Calculations on LuScB2O6 (R-3) with PBEsol yield a volume of 10.5 Å3/atom.

With HSE06, we obtain for Ba₂C (P4/nmm) a volume of 48.6 Å3/atom.

With LDA, we obtain for MgTiCuZn (F-43m) (+3% (110) biaxial strain) a volume of 15.1 Å3/atom.

With PBEsol, we obtain for ordered In₀.₂₅Ga₀.₇₅P₀.₂₅Sb₀.₇₅ (P3m1) ([1-100] axis strained uniaxially by -2%) a volume of 27.5 Å3/atom.

With PBEsol, we obtain for Ag2Sn (P-1) a volume of 19.1 Å3/atom.

With AM05, we obtain for ordered Ti₀.₅Zr₀.₅TaN₂ (Pmm2) a volume of 10.5 Å3/atom.

With PBEsol, we obtain for ordered Cu₂CdSi₀.₅Ge₀.₅S₄ (Pm) a volume of 19.0 Å3/atom.

Calculations on Ru₂PdAl₂ (Fmm2) with PET-OMat-S (machine-learned potential) yield a volume of 14.0 Å3/atom.

Calculations on ordered Hf₀.₅Zr₀.₅SeS₀.₂₅Te₀.₇₅ (Pm) with rVV10 yield a volume of 27.9 Å3/atom.

Calculations on YGa₃N₄ (R3m) with PBEsol yield a volume of 12.9 Å3/atom.

Calculations on Hf₂TaSe₄Te₂ (P3m1) ([1-100] axis strained uniaxially by +1%) with HSE06+D3(BJ) yield a volume of 24.0 Å3/atom.

Calculations on LiAgCdSiSe₃Te (P1) with r2SCAN yield a volume of 26.2 Å3/atom.

Calculations on GeSi4C4Sn (P3m1) with LDA yield a volume of 12.8 Å3/atom.

Calculations on ordered Cd₀.₂₅Zn₀.₇₅Se₀.₂₅Te₀.₇₅ (Amm2) with HSE06 yield a volume of 28.9 Å3/atom.

With LDA, we obtain for MgGeAs₂ (I-42d) (under 3 GPa) a volume of 23.0 Å3/atom.

Calculations on Zr₃Ti₃Sn₂P (P-62m) with PET-OMat-S (machine-learned potential) yield a volume of 19.5 Å3/atom.